Calculated properties

Q: What does optB88-vdW on rev-vdW-DF2 geometries give for an ordered monolayer of the alcohol C10H5F17O (R-OH → RO* + ½ H2, R = 1H,1H,2H,2H-perfluorodecyl) on bare Ni(111) (remark: this kind of calculation missed its lab check)?
A: The packing density with the lowest energy per molecule among 2.4, 2.75 and 3.21 is 3.21 molecules/nm².

Q: What does optB88-vdW on rev-vdW-DF2 geometries give for an ordered monolayer of the phosphonic acid C11H23O3P (R-PO(OH)2 → RPO3H* + H*, R = undec-10-enyl, H* on a surface anion) on adsorbate-free rutile-type SnO<sub>2</sub>(110) (remark: this kind of calculation missed its lab check; sensitive to the slab's thickness; at one density or more, not every molecule is bonded to the surface; at one density or more, protons moved, so the layer isn't quite the equation's product; at one density or more, a proton has passed between the heads, so the equation gives their average form)?
A: The packing density with the lowest energy per molecule among 2.33, 3.11 and 4.66 is 2.33 molecules/nm².

Task: estimate the BEEF-vdW on rev-vdW-DF2 geometries result for an ordered monolayer of the carboxylic acid C7H5F9O2 (R-COOH → RCOO* + ½ H2, R = 1H,1H,2H,2H-perfluorohexyl) on clean Cu(100) (remark: this kind of calculation missed its lab check).
Answer: packing density with the lowest energy per molecule among 2.25, 2.63 and 3.16 3.16 molecules/nm²